{"compound": "In(110) (I4/mmm) on NbSi₂(0001) (P6₂22), coincidence cell 4", "method": "r2SCAN+rVV10", "ideal work of separation [J/m2]": 1.81, "shortest nearest-neighbor distance across the interface [angstrom]": 2.70, "junction contact potential [eV]": 0.0292}
{"compound": "InSb(110) (F4̄3m) on Ga₂AsP(100) (P4̄m2) [zincblende (110)], coincidence cell 3", "method": "r2SCAN+rVV10", "ideal work of separation [J/m2]": 0.876, "shortest nearest-neighbor distance across the interface [angstrom]": 2.52, "potential step due to the interface dipole [eV]": -0.486}
{"compound": "Fe₃Al₂Si₄(010) (Cmcm) on Sb(0001) (R3̄m)", "method": "r2SCAN+rVV10", "ideal work of separation [J/m2]": 1.59, "shortest nearest-neighbor distance across the interface [angstrom]": 2.42, "junction contact potential [eV]": -0.303}
{"compound": "SrAg₅(0001) (P6/mmm) on CoAl(110) (Pm3̄m)", "method": "r2SCAN+rVV10", "ideal work of separation [J/m2]": 2.41, "shortest nearest-neighbor distance across the interface [angstrom]": 2.53, "junction contact potential [eV]": -0.813}